Simulation summary

Crystal  System  Theory  Remark  Result
amorphous oxide of In and Zn in the atomic ratio 1:5  Zn atom (bonded to 4 O; 3.62 Å from the defect) at interstitial H (charge -1; as a hydroxyl; nearest metals Zn at 2.5 Å, Zn at 2.5 Å, Zn at 2.6 Å, Zn at 2.7 Å and In at 2.9 Å)  LAK on r2SCAN geometries  such values missed their lab check; a learned potential made the glass; it may ionize in a larger cell; metals trap two of the electrons, and in HSE06 such forms are almost never as stable as charge +1; includes a lasting rearrangement of the glass  quadrupole coupling C_Q of ⁶⁷Zn 24.7 MHz
initially bare Ir(100), after adsorbing 13.6 O per nm²  reaction H2O(g) → O(surface) + H2(g), 1.18 nm² cell  rev-vdW-DF2//r2SCAN+rVV10  r2SCAN+rVV10 missed its lab check  mean reaction energy (from zero up to this coverage) 0.70 eV
amorphous In-Ga-Zn oxide (In:Ga:Zn = 2:2:1)  In atom (bonded to 6 O; 2.71 Å from the defect) at interstitial H (charge +1; as a hydroxyl; nearest metals In at 2.7 Å, Zn at 2.9 Å, In at 3.0 Å, Zn at 3.0 Å and In at 3.0 Å)  LAK on r2SCAN geometries  such values missed their lab check, which had only other elements; a learned potential made the glass; includes a lasting rearrangement of the glass  quadrupole coupling C_Q of ¹¹⁵In -219 MHz
C-site vacancy in the interface region of Al₂O₃ on a 4H-SiC(0001) substrate  4H-SiC(0001)/Al₂O₃, Si face, interface 1, 1.4 Å inside the SiC, site coordination 4 Si  HSE06  one site in one model; the defect moves or rebonds away from this site; not converged with the cell's size; this method missed its lab check; includes rebonding  mass-weighted displacement ΔQ between the charge states (+4/+2) 8.1 amu^½ Å